Simulation summary

According to SCAN0, SnBa6O8 (space group Fm-3m) ((001) in-plane biaxial strain of +3%) has a theoretical min. direct gap of 3.515 eV.

According to r2SCAN+D3(BJ), CBr4N2S3 (space group Pna21) (at 2 GPa) has a theoretical E_gap of 1.41 eV.

According to DFT (r2SCAN), PdCo2Si2 (space group P4/mbm) has a lattice parameter a of 6.628 Å, a length of lattice vector c of 2.626 Å, a crystal density of 8.074 g/cm^3 and an average nearest-neighbour interatomic distance of 2.378 Å.

According to DFT (r2SCAN), WV2CrN4 (space group P-6m2) (ordered P-6m2 structure with 18% unlike-atom pairs) has a volume of 8.9 Å³ per atom.

At the MEAM (force field) level, Ni4Cr (space group I4/m) shows a shear modulus (VRH average) of 79.49 GPa, a Young's modulus (Voigt–Reuss–Hill average) of 208.9 GPa, a c11 of 271.9 GPa, a c12 of 131.5 GPa, a c13 of 157.5 GPa and a c33 of 245.1 GPa.

At the DFT (r2SCAN) level, TiAu2Sr2Se5 (space group C2/m) shows a volume of 24.0 Å³ per atom.

At the sX-LDA level, C2I4O2Pt2 (space group C2/c) ((010) in-plane biaxial strain of -0.8%) shows a theoretical min. direct gap of 2.163 eV.

According to DFT (PBEsol), Al2Ir2FeMnNb2 (space group P-4m2) ((001) in-plane biaxial strain of -0.75%) has a total magnetic moment per atom of 0.11 Bohr magnetons per atom.

At the mTASK level, VS2 (space group P-3m1) (same cell size and shape as SeS2) shows a total magnetic moment per atom of 0.33 Bohr magnetons per atom.

At the rMS-RPBEl level, Co4HfGe3 (space group I4/mmm) shows a total magnetic moment per atom of 0.28 Bohr magnetons per atom.

At the hybrid DFT (HSE06) level, CuRbGe2 (space group P4_2/mmc) (remark: doubtful: two programs disagree under PBEsol) shows a theoretical min. direct gap of 1.194 eV.

At the r2SCAN+rVV10 level, ordered PtS0.2Se0.8Te (space group P3m1) shows a volume of 22.4 Å³ per atom.

According to DFT (r2SCAN), ordered MgS0.25Se0.5Te0.25 (space group C222) (+1.6% uniaxial strain parallel to [001]) has a hole effective mass (harmonic mean over directions) of 1.415 m_0, an energy relative to the unstrained structure of 0.600 meV atom⁻¹ and a uniaxial normal stress (compression negative) of 0.468 GPa.

According to DFT-LDA, Al2Rh3Ir3 (space group Pmmm) has an E_f of -0.39 eV/atom.

At the SOGGA11 level, Ba4Ge3O10 (space group I4/mmm) (remark: doubtful) shows a hole effective mass (harmonic mean over directions) of 1.415 m_0.

At the DD-r2SCANH level, C6Cl2N2S4 (space group P2_1/c) (at p = 4 GPa) shows a theoretical E_gap of 1.09 eV.

According to DFT (PBEsol), Pt2Co (space group Immm) (parallel spin alignment) has a N(E) within ~0.4 eV of EF of 1.182 states/eV per atom, a spin polarisation near the Fermi level of -33.38 % and a maximum atom-resolved spin moment of 1.908 Bohr magnetons.

At the MS2 level, wurtzite GeC (space group P63mc) (remark: doubtful: it includes the strain energy of another functional's geometry) shows an E_f of 0.41 eV/atom.

At the rev-vdW-DF2 level, Zn2PbSrO2S2 (space group P3m1) (+1.2% uniaxial strain parallel to [11-20]) shows a threshold energy for strong absorption (10 per micrometer) of 2.980 eV, a reflectance at 589 nm of 23.46 %, a refractive index n (λ = 589 nm) of 2.879, an optical constant k at λ = 589 nm of 0.003, a refractive index n (λ = 193 nm) of 2.115 and an optical constant k at λ = 193 nm of 1.782.

At the AM05 level, SnAuSb (space group F-43m) (remark: doubtful) shows a N(E) within ~0.2 eV of EF of 0.359 states/eV per atom.

At the PBEsol+DMFT level, Pd2Se3 (space group R-3m) shows a largest persistent d-electron local moment in the paramagnet of 0.051 Bohr magnetons, a highest instantaneous on-site magnetic moment of the d electrons of 0.922 Bohr magnetons and a quasiparticle mass renormalization of 1.061.

At the DFT (PBEsol) level, V2LuLaO8 (space group I-4m2) ((100) in-plane biaxial strain of -1.6%) shows an energy relative to the unstrained structure of 7.644 meV atom⁻¹ and an average in-plane normal stress (+ tensile, − compressive) of -5.420 GPa.

At the HSE06+D3 level, C5H10N10O2 (space group P-1) (at p = 2 GPa) shows an electron effective mass m* of 4.61 m_0.

According to DFT (r2SCAN), GaPdSc (space group Pnma) has a theoretical E_gap of 0.00 eV.